Calculated properties

decomposition of SiCl2CH3* into SiClCH3* and Cl* over Ni/Si-terminated NiSi(010) (lattice constants ordered b < a < c)
functional: rev-vdW-DF2
remark: this method missed its lab check
barrier height from the adsorbed reactant to the transition state: 0.34 eV

the reaction MoOCl4* → MoCl4* + O* on Mo/Si-terminated tetragonal MoSi2(110)
functional: RPBE//rev-vdW-DF2
remark: it probably has a faster way to split
barrier height from the adsorbed reactant to the transition state: 0.80 eV
TS energy vs. gas-phase reactant: -2.24 eV

N2H4* → NH2NH* + H* on Rh(111) precovered with 1.3 hfac nm⁻², 1.57 nm² cell, hfac: hexafluoroacetylacetonate
functional: RPBE//rev-vdW-DF2
barrier height from the adsorbed reactant to the transition state: 1.15 eV
reverse barrier height, Eb,rev, from products at infinite separation on the surface: 1.28 eV

CH3CH2OH* → CH3CHOH* + H* on Ru(0001) precovered with 1.3 hfac nm⁻², 1.59 nm² cell, hfac: hexafluoroacetylacetonate
functional: optB88-vdW//rev-vdW-DF2
remark: the same calculation in rev-vdW-DF2 missed its lab check on clean surfaces' barriers
barrier height from the adsorbed reactant to the transition state: 1.02 eV
reverse barrier height, Eb,rev, from products at infinite separation on the surface: 0.83 eV

reaction Si2H6* → 2 SiH3* on Si-terminated C54-TiSi2(111) precovered with 15.4 F per nm², 1.36 nm² cell
functional: optB88-vdW//rev-vdW-DF2
remark: the same calculation in rev-vdW-DF2 missed its lab check on clean surfaces' barriers; the surface itself rearranges; the layer rearranges into a lower form than its reference; it may split as it lands; the layer has a lower arrangement that the search missed; counts from the reactant's rearranged layer; the top may be too high, as its layer is in a higher form than the reactant's; may include a further rebuilding of the surface; only an estimate, as no saddle converged
barrier height from the adsorbed reactant to the transition state: 3.04 eV

the reaction SiH3Cl* → SiH2Cl* + H* on Si-terminated Mo3Si(110) precovered with 8.9 Cl per nm², 1.35 nm² cell
functional: optB88-vdW//rev-vdW-DF2
remark: the same calculation in rev-vdW-DF2 missed its lab check on clean surfaces' barriers; the saddle has no imaginary mode on a rigid slab; the layer rearranges into a higher form than its reference, and a lower one may exist; DFT didn't follow the whole path
barrier height from the adsorbed reactant to the transition state: 1.21 eV
reverse barrier height, Eb,rev, from products at infinite separation on the surface: 0.33 eV
TS energy vs. gas-phase reactant: 0.92 eV

TaCl5* → TaCl4* + Cl* step on Al3Ta(110) with Al termination and 7.2 Cl per nm² preadsorbed, 1.4 nm² cell
functional: optB88-vdW//rev-vdW-DF2
remark: the same calculation in rev-vdW-DF2 missed its lab check on clean surfaces' barriers; the surface itself rearranges; the layer rearranges into a lower form than its reference; the barrier may be far too high, as the path may not begin at the reactant's lowest pose; counts from the reactant's rearranged layer; may include a further rebuilding of the surface; DFT didn't follow the whole path
barrier height from the adsorbed reactant to the transition state: 1.27 eV

splitting of CH3OH* into CH3* and OH* on the (110) face of molybdenum with preadsorbed oxygen at 8.0 × 10¹⁴ cm⁻², 1.12 nm² cell
functional: RPBE//rev-vdW-DF2
barrier height from the adsorbed reactant to the transition state: 1.18 eV
reverse barrier height, Eb,rev, from products at infinite separation on the surface: 2.05 eV
ΔETS relative to the clean surface (gas-phase reference for both): -0.01 eV

elementary step AlI3* → AlI2* + I* on the Al/Ni-terminated NiAl(110) surface precovered by 1.2 iPr-dad nm⁻², 1.64 nm² cell, iPr-dad: 1,4-diisopropyl-1,4-diazabutadiene
functional: rev-vdW-DF2
remark: this method missed its lab check on clean surfaces' barriers; an adsorbed state may be short-lived; an earlier saddle may be higher
barrier height from the adsorbed reactant to the transition state: 0.13 eV

surface reaction NbCl5_ad → NbCl4_ad + Cl_ad on Si-terminated NbSi2(10-12) in the presence of 16.9 coadsorbed Nb per nm², 1.53 nm² cell
functional: rev-vdW-DF2
remark: this method missed its lab check on clean surfaces' barriers; the surface itself rearranges; the layer rearranges into a lower form than its reference; an adsorbed state may be short-lived; it may split as it lands; counts from the reactant's rearranged layer; the top may be too high, as its layer is in a higher form than the reactant's; the layer is metastable; only an estimate, as no saddle converged
barrier height from the adsorbed reactant to the transition state: 0.04 eV

the reaction SiH3N(CH3)2* → SiH2N(CH3)2* + H* on Co/Si-terminated CoSi(100) precovered with 13.7 Si per nm², 1.17 nm² cell
functional: optB88-vdW//rev-vdW-DF2
remark: the same calculation in rev-vdW-DF2 missed its lab check on clean surfaces' barriers
barrier height from the adsorbed reactant to the transition state: 0.89 eV
TS energy vs. gas-phase reactant: -0.11 eV

dissociation of adsorbed CH3C(C)NCCHN into adsorbed CH3C(C)NC and HCN on mixed Al/Co-terminated CoAl(110) precovered with 14.3 aluminum atoms per nm², 0.91 nm² cell
functional: r2SCAN+rVV10//rev-vdW-DF2
remark: the same calculation in rev-vdW-DF2 missed its lab check on clean surfaces' barriers; an adsorbed state may be short-lived; the barrier may be too high, as the path starts above the reactants' lowest state; the surface itself rearranges; the barrier may be too low, as DFT didn't follow the whole path; the slab's lower magnetic state isn't used
barrier height from the adsorbed reactant to the transition state: 1.72 eV

the reaction SiHCl3* → SiCl3* + H* on Si-terminated tetragonal WSi2(112) precovered with 4.0 N(CH3)2 per nm², 1.24 nm² cell
functional: optB88-vdW//rev-vdW-DF2
remark: the same calculation in rev-vdW-DF2 missed its lab check on clean surfaces' barriers; the barrier may be too low, as DFT didn't follow the whole path
barrier height from the adsorbed reactant to the transition state: 0.86 eV
TS energy vs. gas-phase reactant: 0.35 eV

the reaction Al(N(CH3)2)2Cl* → Al(N(CH3)2)2* + Cl* on Al/Cu-terminated η2-CuAl(001) (axes b < c < a)
functional: optB88-vdW//rev-vdW-DF2
remark: the same calculation in rev-vdW-DF2 missed its lab check
barrier height from the adsorbed reactant to the transition state: 1.03 eV
TS energy vs. gas-phase reactant: -2.38 eV

the reaction Ru(chd)(CO)3* → Ru(cyclo[CH2CHCHCHCHCH])(CO)3* + H* on Al-terminated RuAl(100) precovered with 6.2 CH3 per nm², 1.61 nm² cell, chd: 1,3-cyclohexadiene
functional: r2SCAN+rVV10//rev-vdW-DF2
remark: the same calculation in rev-vdW-DF2 missed its lab check on clean surfaces' barriers; the barrier may be too high, as the path starts above the reactants' lowest state
barrier height from the adsorbed reactant to the transition state: 2.34 eV
TS energy vs. gas-phase reactant: 1.44 eV

bond scission in Ta(CH3)3Cl2* yielding Ta(CH2)(CH3)2Cl2* + H* on Si-terminated TaSi2(10-12) after adsorption of an additional 11.8 Si atoms nm⁻², 1.53 nm² cell
functional: RPBE//rev-vdW-DF2
remark: the surface itself rearranges; only an estimate, as no saddle converged; the reactant is unbound in this method, so this means little
barrier height from the adsorbed reactant to the transition state: 1.69 eV

the reaction CHCHCHCHCCH* → CHCHCH* + CHCCH* on Hf/N-terminated HfN(100)
functional: rev-vdW-DF2
remark: this method missed its lab check
barrier height from the adsorbed reactant to the transition state: 1.35 eV

the reaction cyclo[CH2CH2CH2CH2CH]* → cyclo[CH2CH2CH2CHCH]* + H* on Pt(111)
functional: RPBE//rev-vdW-DF2
barrier height from the adsorbed reactant to the transition state: 0.62 eV

the reaction AlClI* → AlI* + Cl* on Al-terminated Ni2Al3(10-11)
functional: optB88-vdW//rev-vdW-DF2
remark: the same calculation in rev-vdW-DF2 missed its lab check
barrier height from the adsorbed reactant to the transition state: 0.29 eV

the reaction SiH2F2* → SiHF2* + H* on Si-terminated ZrSi2(021) (axes c < a < b)
functional: r2SCAN+rVV10//rev-vdW-DF2
remark: the same calculation in rev-vdW-DF2 missed its lab check; DFT didn't follow the whole path
barrier height from the adsorbed reactant to the transition state: 0.21 eV
TS energy vs. gas-phase reactant: -0.16 eV

Ni(CH2CHCH2)2* → Ni(CH2CHCH2)(CH2CHCH)* + H* on NiSi2(111), Si-terminated, 2.6 N(CH3)2 nm⁻² precoverage, 1.15 nm² cell
functional: optB88-vdW//rev-vdW-DF2
remark: the same calculation in rev-vdW-DF2 missed its lab check on clean surfaces' barriers
barrier height from the adsorbed reactant to the transition state: 1.44 eV
TS energy vs. gas-phase reactant: -0.84 eV
ΔETS relative to the clean surface (gas-phase reference for both): 0.77 eV

surface reaction Al(CH3CH(CH2)CH3)3* -> Al(CH3CH(CH2)CH3)2* + CH3CH(CH2)CH3* on Al3Sc(111) terminated by both Al and Sc, precovered with 6.9 Br per nm², 2.03 nm² cell
functional: rev-vdW-DF2
remark: this method missed its lab check on clean surfaces' barriers
barrier height from the adsorbed reactant to the transition state: 1.10 eV
TS energy vs. gas-phase reactant: 0.32 eV

Ir–acac bond cleavage in Ir(acac)2 adsorbed on Ir(100) yielding surface-bound Ir(acac) and acac fragments, acac: acetylacetonate
functional: rev-vdW-DF2
remark: this method missed its lab check; the barrier may be far too high, as the path may not begin at the reactant's lowest pose
barrier height from the adsorbed reactant to the transition state: 0.77 eV

surface reaction SiF2I2_ads → SiF2I_ads + I_ads on Ti5Si3(0001), Si/Ti termination
functional: RPBE//rev-vdW-DF2
remark: the program warned about an electronic state; an adsorbate has partly split; it probably has a faster way to split
barrier height from the adsorbed reactant to the transition state: 0.13 eV

ScBr2* dissociation into ScBr* + Br* on ScSi(010) (Sc/Si termination, c < a < b setting)
functional: optB88-vdW//rev-vdW-DF2
remark: the same calculation in rev-vdW-DF2 missed its lab check
barrier height from the adsorbed reactant to the transition state: 1.13 eV

Si2H6(ad) → SiH3SiH2(ad) + H(ad) on RuSi(110) (CsCl prototype, Ru/Si-terminated) with PF3 precoverage 3.1 nm⁻², 0.97 nm² cell
functional: optB88-vdW//rev-vdW-DF2
remark: the same calculation in rev-vdW-DF2 missed its lab check on clean surfaces' barriers; an adsorbate has partly split; it may split as it lands
barrier height from the adsorbed reactant to the transition state: 0.81 eV

Al(CH3CH(CH2)CH3)F2* ⟶ AlF2* + CH3CH(CH2)CH3* over the Al termination of D023-type ZrAl3(110)
functional: RPBE//rev-vdW-DF2
barrier height from the adsorbed reactant to the transition state: 0.56 eV
TS energy vs. gas-phase reactant: -0.70 eV

rearrangement cyclo[C(CH3)N(CH3)SiHN(CH3)]* → SiHN(C(CH3)(NCH3))(CH3)* on Ni (111)
functional: r2SCAN+rVV10//rev-vdW-DF2
remark: the same calculation in rev-vdW-DF2 missed its lab check; a lower path, on which other bonds change too, may exist
barrier height from the adsorbed reactant to the transition state: 0.20 eV

surface reaction CH2NHC_ads → CHNHC_ads + H_ads on CoSi2(110), Co/Si termination
functional: rev-vdW-DF2
remark: this method missed its lab check
barrier height from the adsorbed reactant to the transition state: 0.53 eV

reaction Si(CH3)2(OC(CF3)(CHC(CF3)(O)))* → hfac* + Si(CH3)2* on Cu(111), hfac: hexafluoroacetylacetonate
functional: RPBE//rev-vdW-DF2
remark: the top lies below the separated reactants or products
barrier height from the adsorbed reactant to the transition state: -0.22 eV

dissociation of adsorbed cyclopentadienylaluminium dichloride into adsorbed AlCl2 and adsorbed cyclopentadienyl on the (110) surface of Al/Ir-terminated IrAl
functional: r2SCAN+rVV10//rev-vdW-DF2
remark: the same calculation in rev-vdW-DF2 missed its lab check; an adsorbate's ring lies on the surface, and has nearly left its metal
barrier height from the adsorbed reactant to the transition state: 1.05 eV

the reaction cyclo[C(CH3)(Si)CHCHCHCH]* → (MeCp)* + Si* on Si-terminated HfSi(210) (axes b < c < a)
functional: RPBE//rev-vdW-DF2
remark: the barrier may be too low, as DFT didn't follow the whole path
barrier height from the adsorbed reactant to the transition state: 0.16 eV